Calculated properties

compound	system	theory	remark	result
clean (110) surface of tungsten	reaction Zr(NMe2)4 → C8H23N4Zr* + H* (by C-H scission; Zr(NMe2)4 = tetrakis(dimethylamido)zirconium) at a full inhibitor layer of acetic acid (bound by AcOH → C2H3O2* + ½ H2; 7.4 per nm²), less one molecule per cell,, 10 Pa gas pressure, 1.48 nm² cell	transition-state theory on rev-vdW-DF2//r2SCAN+rVV10	not checked against measurements; a product has no bond to the surface, and might desorb; an unconfirmed saddle; assumes that the H is carried off; with estimated vibrations	log10 of the net rate per site in s⁻¹ at 150 °C, ignoring competing reactions -26.0; log10 of the net rate per site in s⁻¹ at 250 °C, ignoring competing reactions -22.4; log10 of the net rate per site in s⁻¹ at 350 °C, ignoring competing reactions -20.0
amorphous SiO2 with 4.1 OH per nm²	reaction O-H* + HBpin → O-B(pin)* + H2 (HBpin = pinacolborane), 1.45 nm² cell, gas at 10 Pa	transition-state theory on HSE06-D3(BJ)//r2SCAN+rVV10	r2SCAN+rVV10 missed its lab check on sticking probabilities; one patch of a glass that a learned potential made; the slab has a lower form	log10 of the net rate per site in s⁻¹ at 150 °C, ignoring competing reactions -4.9; log10 of the net rate per site in s⁻¹ at 250 °C, ignoring competing reactions -4.3; log10 of the net rate per site in s⁻¹ at 350 °C, ignoring competing reactions -3.9; log10 of the net rate per site in s⁻¹ at 450 °C, ignoring competing reactions -3.6
a-Ta2O5 slab with 4.7 surface OH per nm²	reaction C3H9OSi* + H* → C3H10OSi at a full inhibitor layer of (dimethylamino)trimethylsilane (bound by SiMe3(NMe2) + H* → SiC3H9* + C2H7N; 3.9 per nm²), slab cell with a surface area of 1.27 nm²	transition-state theory on rev-vdW-DF2//r2SCAN+rVV10	r2SCAN+rVV10 missed its lab check on layers' densities and losses; one patch of a glass that a learned potential made; the loss may only thin the layer; the slab has a lower form	log10 of the net rate per site in s⁻¹ at 150 °C, ignoring competing reactions 1.1; log10 of the net rate per site in s⁻¹ at 250 °C, ignoring competing reactions 3.3; log10 of the net rate per site in s⁻¹ at 350 °C, ignoring competing reactions 4.8; log10 of the net rate per site in s⁻¹ at 450 °C, ignoring competing reactions 5.9
amorphous Si3N4 with 4.3 NH2 and 4.3 NH per nm²	reaction N-H* + MoOF4 → N-MoOF3* + HF at a full inhibitor layer of acetic acid (bound by AcOH + NH2* → C2H3O2* + NH3; 4.3 per nm²), less one molecule per cell,, 1.16 nm² cell, gas at 10 Pa	transition-state theory on HSE06-D3(BJ)//r2SCAN+rVV10	not checked against measurements; its edge-sharing tetrahedra may be unusually reactive; one patch of a glass that a learned potential made; the slab has a lower form; with estimated vibrations	log10 of the net rate per site in s⁻¹ at 250 °C, ignoring competing reactions 1.2; log10 of the net rate per site in s⁻¹ at 400 °C, ignoring competing reactions 0.9; log10 of the net rate per site in s⁻¹ at 550 °C, ignoring competing reactions 0.8
bare TiN(100)	reaction [C6H6N]* + RuCp2 → C5H5* + [C6H6N]Ru(C5H5) (RuCp2 = bis(cyclopentadienyl)ruthenium) at a full inhibitor layer of aniline (bound by aniline → C6H6N* + ½ H2; 4.5 per nm²), less one molecule per cell,, 1.78 nm² cell, gas at 10 Pa	transition-state theory on r2SCAN+rVV10	not checked against measurements; from a constrained structure, not a true saddle; the final products' energy is unknown; with estimated vibrations	log10 of the net rate per site in s⁻¹ at 150 °C, ignoring competing reactions -48.1; log10 of the net rate per site in s⁻¹ at 250 °C, ignoring competing reactions -36.9; log10 of the net rate per site in s⁻¹ at 350 °C, ignoring competing reactions -30.7
clean (0001) surface of ruthenium	reaction Hf(NEtMe)4 → Hf(NEtMe)3* + NEtMe* (Hf(NEtMe)4 = tetrakis(ethylmethylamido)hafnium) at a full inhibitor layer of acetylacetone (enol) (bound by Hacac → C5H7O2* + ½ H2; 2.5 per nm²), less one molecule per cell,, 10 Pa gas pressure, 1.57 nm² cell	transition-state theory on rev-vdW-DF2//r2SCAN+rVV10	not checked against measurements; from a constrained structure, not a true saddle; other bonds change too; the product can fall back, so it assumes a further step that takes 1 s; with estimated vibrations	log10 of the net rate per site in s⁻¹ at 150 °C, ignoring competing reactions -15.2; log10 of the net rate per site in s⁻¹ at 250 °C, ignoring competing reactions -16.2; log10 of the net rate per site in s⁻¹ at 350 °C, ignoring competing reactions -16.8
clean (111) surface of copper	reaction toluidine → C7H8N* + H* (by N-H scission; toluidine = p-toluidine), 10 Pa gas pressure, 0.88 nm² cell	transition-state theory on r2SCAN+rVV10	this method missed its lab check on sticking probabilities; assumes that the H is carried off	log10 of the net rate per site in s⁻¹ at 150 °C, ignoring competing reactions -0.6; log10 of the net rate per site in s⁻¹ at 250 °C, ignoring competing reactions 0.2; log10 of the net rate per site in s⁻¹ at 350 °C, ignoring competing reactions 0.0; log10 of the net rate per site in s⁻¹ at 450 °C, ignoring competing reactions -0.1
amorphous Al2O3 with 7.2 OH per nm²	reaction [C5H7O2]* + Hf(NMe2)4 → NMe2* + [C5H7O2]Hf(NMe2)3* (Hf(NMe2)4 = tetrakis(dimethylamido)hafnium) at a full inhibitor layer of acetylacetone (enol) (bound by Hacac + OH* → C5H7O2* + H2O; 3.6 per nm²), 1.11 nm² cell, gas at 10 Pa	transition-state theory on rev-vdW-DF2//r2SCAN+rVV10	not checked against measurements; a higher saddle may lie on the way; from a constrained structure, not a true saddle; one patch of a glass that a learned potential made; the product can fall back, so it assumes a further step that takes 1 s; the slab has a lower form; with estimated vibrations	log10 of the net rate per site in s⁻¹ at 150 °C, ignoring competing reactions -21.4; log10 of the net rate per site in s⁻¹ at 250 °C, ignoring competing reactions -20.9; log10 of the net rate per site in s⁻¹ at 350 °C, ignoring competing reactions -20.5
a-HfO2 slab with 6.7 surface OH per nm²	reaction O-H* + Hf(OtBu)4 → O-Hf(OtBu)3* + tBuOH (Hf(OtBu)4 = tetrakis(tert-butoxo)hafnium) at a full inhibitor layer of aniline (bound by aniline + OH* → C6H6N* + H2O; 4.2 per nm²), 10 Pa gas pressure, 1.19 nm² cell	transition-state theory on r2SCAN+rVV10	not checked against measurements; a surface atom is drawn up, over an unknown barrier; an unconfirmed saddle; crowded by its periodic images; one patch of a glass that a learned potential made; the separated products may be too high; with estimated vibrations	log10 of the net rate per site in s⁻¹ at 150 °C, ignoring competing reactions -24.7; log10 of the net rate per site in s⁻¹ at 250 °C, ignoring competing reactions -21.5; log10 of the net rate per site in s⁻¹ at 350 °C, ignoring competing reactions -19.4
clean (110) surface of molybdenum	reaction [C5H4N]* + Hf(NMe2)4 → NMe2* + [C5H4N]Hf(NMe2)3* (Hf(NMe2)4 = tetrakis(dimethylamido)hafnium) at a full inhibitor layer of pyridine (bound by pyridine → C5H4N* + ½ H2; 4.6 per nm²), 10 Pa gas pressure, 1.54 nm² cell	transition-state theory on optB88-vdW//r2SCAN+rVV10	not checked against measurements; a structure isn't fully relaxed; from a constrained structure, not a true saddle; the final products' energy is unknown; with estimated vibrations	log10 of the net rate per site in s⁻¹ at 150 °C, ignoring competing reactions -43.2; log10 of the net rate per site in s⁻¹ at 250 °C, ignoring competing reactions -36.1; log10 of the net rate per site in s⁻¹ at 350 °C, ignoring competing reactions -31.3